When BaLa3Pd [I4mm] is calculated with PET-OMat-S (machine-learned potential), the elastic constant C44 is 9.18 GPa, the Poisson's ratio (Hill average) is 0.314, the longitudinal speed of sound in a polycrystal is 2.642 km/s, the transverse speed of sound in a polycrystal is 1.376 km/s and the elastic Debye temperature is 133.9 K.

When AlHg2NaS4 [I-42m] is calculated with PET-OMat-S+D3(BJ) (machine-learned potential), the elastic constant C44 is 20.31 GPa, the Poisson's ratio (Hill average) is 0.379, the longitudinal speed of sound in a polycrystal is 3.579 km/s, the transverse speed of sound in a polycrystal is 1.579 km/s and the elastic Debye temperature is 184.3 K.

When BaLa2Ag [P4mm] is calculated with PET-MAD-S 1.6 (machine-learned potential), the elastic constant C44 is 13.50 GPa, the Poisson's ratio (Hill average) is 0.283, the longitudinal speed of sound in a polycrystal is 2.588 km/s, the transverse speed of sound in a polycrystal is 1.424 km/s and the elastic Debye temperature is 143.3 K.

We ran MACE-MPA-0 (machine-learned potential) on AgNi2S4V [P-42m] and found that its elastic constant C44 is 6.33 GPa, its Poisson's ratio (Hill average) is 0.318, its longitudinal speed of sound in a polycrystal is 3.320 km/s, its transverse speed of sound in a polycrystal is 1.714 km/s and its elastic Debye temperature is 207.1 K.

We ran PET-OMat-S (machine-learned potential) on Hf2NiRu3 [R-3m] and found that its elastic constant C44 is 57.27 GPa, its Poisson's ratio (Hill average) is 0.366, its longitudinal speed of sound in a polycrystal is 4.780 km/s, its transverse speed of sound in a polycrystal is 2.195 km/s and its elastic Debye temperature is 294.1 K.

We ran PET-OMat-S (machine-learned potential) on AgCu2Ir [P4/mmm] and found that its elastic constant C44 is 74.61 GPa, its Poisson's ratio (Hill average) is 0.342, its longitudinal speed of sound in a polycrystal is 4.251 km/s, its transverse speed of sound in a polycrystal is 2.084 km/s and its elastic Debye temperature is 289.1 K.

When Nb2Ru [I4/mcm] is calculated with MACE-MPA-0 (machine-learned potential), the elastic constant C44 is 56.43 GPa, the Poisson's ratio (Hill average) is 0.383, the longitudinal speed of sound in a polycrystal is 5.513 km/s, the transverse speed of sound in a polycrystal is 2.403 km/s and the elastic Debye temperature is 313.1 K.

We ran PET-OMat-S (machine-learned potential) on As4CoZr2 [P-4m2] and found that its elastic constant C44 is 52.92 GPa, its Poisson's ratio (Hill average) is 0.336, its longitudinal speed of sound in a polycrystal is 4.897 km/s, its transverse speed of sound in a polycrystal is 2.435 km/s and its elastic Debye temperature is 309.8 K.

We ran PET-OMat-S (machine-learned potential) on Mg2Hg3STe4 [R3m] and found that its elastic constant C44 is 7.71 GPa, its Poisson's ratio (Hill average) is 0.373, its longitudinal speed of sound in a polycrystal is 2.873 km/s, its transverse speed of sound in a polycrystal is 1.292 km/s and its elastic Debye temperature is 134.1 K.

We ran PET-OMat-S (machine-learned potential) on FGaK2O2 [P-3m1] and found that its elastic constant C44 is 41.54 GPa, its Poisson's ratio (Hill average) is 0.323, its longitudinal speed of sound in a polycrystal is 5.527 km/s, its transverse speed of sound in a polycrystal is 2.827 km/s and its elastic Debye temperature is 389.5 K.

We ran PET-OMat-S (machine-learned potential) on NPdV2 [R-3m] and found that its elastic constant C44 is 70.09 GPa, its Poisson's ratio (Hill average) is 0.301, its longitudinal speed of sound in a polycrystal is 6.354 km/s, its transverse speed of sound in a polycrystal is 3.392 km/s and its elastic Debye temperature is 494.9 K.

When Bi2Li2MgZn [P-4m2] is calculated with DFT-PBEsol, the elastic constant C44 is 23.56 GPa, the Poisson's ratio (Hill average) is 0.261, the longitudinal speed of sound in a polycrystal is 3.276 km/s, the transverse speed of sound in a polycrystal is 1.863 km/s and the elastic Debye temperature is 212.9 K.